| Formula | Symmetry | Case | Method | Result |
|---|---|---|---|---|
| scandium trialuminide (Al₃Sc) | Pm3̄m, cubic | freestanding 1.3-nm-thick (110)-oriented thin film, thickness 9 atomic layers, two Al-terminated surfaces, plus an ordered top-side O adlayer, areal density 4.2 at./nm² | PBEsol on rescaled r2SCAN geometries | N(E_F) per atom of the conductor 0.466 states/(eV atom) |
| Nb3Al | Pm-3n | free-standing 0.64 nm thick (111) film, 9 atomic layers, both faces Al-terminated | RPBE on rescaled r2SCAN geometries | density of states at the Fermi level 0.966 states/(eV atom) |